Simulation summary

Compound	Symmetry	Theory	Remark	Undoped conductivity over relaxation time (900 K) [×10¹⁸ per Ω m s]
Bi4O7	P-1	r2SCAN + SOC	The undoped crystal's own electrons and holes change the coefficient by 10 μV/K or more up to 10¹⁸ per cm³ at 900 K, and the second set's often at heavier doping and lower temperature too. Those values hang on the gap, and on giving electrons and holes the same relaxation time. r2SCAN usually makes a gap too narrow. HSE06 gives these bands a gap of 2.14 eV	0.0010